Simulation summary

ωB97M-V//ωB97X-D3(BJ) gives gaseous Cr(OH)2 (name: dihydroxochromium) a Cr 3d component of the MO hosting the attached electron after geometry relaxation of the anion of 75 %, an O 2p component of the MO hosting the attached electron after geometry relaxation of the anion of 20 %, a share of the attached electron's orbital in the relaxed anion not accounted for by the isolated atoms' occupied shells of 5 % and an RMS orbital radius of the additional electron in the relaxed negative ion of 1.2 angstrom. ωB97M-V//ωB97X-D3(BJ) gives gaseous CrCl2 (name: chromium dichloride) a Cr 3d component of the MO hosting the attached electron after geometry relaxation of the anion of 60 %, a Cr 4s component of the MO hosting the attached electron after geometry relaxation of the anion of 37 % and an RMS orbital radius of the additional electron in the relaxed negative ion of 1.5 angstrom.